Calculated properties

Q: What does LAK on r2SCAN geometries give for an O atom (bonded to 1 In and 2 Ga; 2.65 Å from the defect) at interstitial H (charge -1; as a hydroxyl; nearest metals Ga at 2.5 Å, In at 2.6 Å, Ga at 2.7 Å, Ga at 3.0 Å and Ga at 3.1 Å) in a-In-Ga-O (cation ratio In:Ga = 1:5) (remark: such values missed their lab check; a learned potential made the glass; metals trap two of the electrons, and in HSE06 such forms are almost never as stable as charge +1)?
A: The ¹⁷O C_Q is 5.63 MHz.